Simulation summary

At the BLYP level, Ta3Nb3C5N [C2] (remark: doubtful: it includes the strain energy of another functional's geometry) shows a ΔE_mix vs. C2 TaNbN₂ and C2 TaNbC₂ of -24.33 meV atom⁻¹.